Calculated properties

Formula; Symmetry; System; Method; Computed direct band gap [eV]; lab value
Ge4SSe2Te; Pm; -; PBE0@PBE; 1.773; -
SiGe; R-3m; -0.5% biaxial strain in the (0001) plane; PBE0@PBE; 2.205; -
SrPbHf2O6; P4/mmm; on the lattice of SrPbTi2O6; HSEsol; 4.953; -
ScInN2; P3m1, No. 156; +2% biaxial strain parallel to (0001), zero out-of-plane strain; PBE0; 3.015; -
α-quartz-type GaAsO4; P3121; -0.8% uniaxial strain along [11-20]; HSE06@PBE; 5.194; -
strontium sulfide; Fm-3m, No. 225; at the lattice parameters of SrSe; GW (G0W0 from PBE); 4.337; unstrained SrS (NaCl structure, Fm-3m): smallest direct gap = 4.83 eV (2 K, at X)
cubic aluminum fluoride; -; uniaxial [001] strain of +3%; HSE06@PBE; 10.44; unstrained AlF3 (R-3c): band gap = 11.0 eV (approximate value)
rutile tin dioxide; P4_2/mnm, No. 136; -; HSE06@PBE; 2.678; band gap = 3.6 eV (bulk)
cubic zinc selenide; -; +3% biaxial strain parallel to (111), zero out-of-plane strain; GW (G0W0 from PBE); 1.704; unstrained ZnSe (zincblende, F-43m): band gap = 2.67 eV
LuScF6; P2/m, No. 10; -; HSE; 8.054; -
Cd2STe; Cm; -; MS2; 0.419; -
Zn3CdSO3; Pm, No. 6; (001) plane strained biaxially by +0.75%; HSE06@PBE; 1.496; -
CsNaGeCl6; F-43m, No. 216; (110) plane strained biaxially by +1.6%; SCAN; 1.922; -
rocksalt sodium fluoride; Fm-3m, No. 225; (111) plane strained biaxially by -2%; GW (G0W0 from PBE); 10.55; unstrained NaF (Fm-3m): band gap = 11.5 eV
YSc2N3; Immm, No. 71; at the lattice parameters of Sc2InN3; HSE; 1.449; -
Ba2PbO4; Pbam; -; GGA-PBE; 1.475; -
Pb2SSe; -; sheet; PBE0@PBE; 2.316; -
TiHfGe2O8; I-4, No. 82; at the lattice parameters of HfZrGe2O8; AM05; 2.472; -
InYN2; P3m1, No. 156; at the lattice parameters of ScInN2; GW (G0W0 from PBE); 1.756; -
Cd3Mg2STe4; Cm, No. 8; uniaxial [010] strain of -0.8%; LDA; 0.958; -
Zn3PbSe2Te2; Pm, No. 6; at the lattice parameters of HgZn3Se2Te2; HSE; 1.619; -
MgZn5O6; R3; at 2 GPa; HSE06@PBE; 2.918; -
cadmium thiogermanate; Cc, No. 9; -; HSE; 2.513; band gap = 2.49 eV (single crystal, direct, photocurrent quantum yield spectra)
MgZn2Se3; P3m1; -; HSE06@PBE; 2.350; -